When Fe single atom + V_S(top) in free-standing 1T-HfS2 monolayer (at the energy maximum along the penetration reaction coordinate) is calculated with r2SCAN+rVV10 (remark: the spin state depends on the k-mesh), the Hirshfeld moment of Fe is 2.46 μB and the net spin moment is 4 μB.
We ran transition-state theory on optB88-vdW//r2SCAN+rVV10 on the reaction [C4H9O3P]H* + MoF6 → [C4H9O3P]MoF5* + HF at a full inhibitor layer of butylphosphonic acid (bound by BuPO3H2 + OH* → PC4H10O3* + H2O; 5.4 per nm²) on a-Al2O3 with a surface OH coverage of 7.2 per nm² (at a gas pressure of 10 Pa, in a 1.11 nm² simulation cell) (remark: not checked against measurements; one patch of a glass that a learned potential made; the reference layer relaxed to a lower form; the slab has a lower form; with estimated vibrations) and found that its Arrhenius activation energy of the reaction from the adsorbed state (400 °C) is 1.49 eV, its log10 of the rate constant of the reaction from the adsorbed state in s⁻¹ (400 °C) is -0.1, its log10 of the reverse rate constant in s⁻¹ (400 °C) is 8.4 and its log10 of the reaction probability per collision (400 °C) is -12.8.
When a Ga atom (bonded to 4 O; 3.70 Å from the defect) at interstitial H (charge -1; as H on metal; nearest metals Zn at 1.6 Å, Zn at 1.7 Å, Zn at 2.5 Å, Zn at 2.9 Å and Zn at 3.1 Å) in low-density amorphous InGaZnO4 (5.53 g/cm³) is calculated with r²SCAN (remark: such values missed their lab check; a learned potential made the glass; usually not the lowest form at this charge; includes a lasting rearrangement of the glass; the sign means little, as η is near 1), the quadrupole coupling C_Q of ⁷¹Ga is 7.4 MHz and the field-gradient asymmetry η is 0.92.
We ran harmonic transition-state theory on r2SCAN+rVV10//rev-vdW-DF2 on the reaction H2O* → OH* + H* on Ni/Si-terminated NiSi(010) (axes b < a < c) (remark: the same calculation in rev-vdW-DF2 missed its lab check on barriers) and found that its log10 of the forward rate constant in s⁻¹ (200 °C) is 12.9, its log10 of the forward rate constant in s⁻¹ (300 °C) is 12.8, its log10 of the forward rate constant in s⁻¹ (400 °C) is 12.8, its log10 of the backward rate constant in s⁻¹ (300 °C, per site at unit coverages) is 1.3 and its log10 of the reaction probability per collision from the gas (300 °C) is 0.0.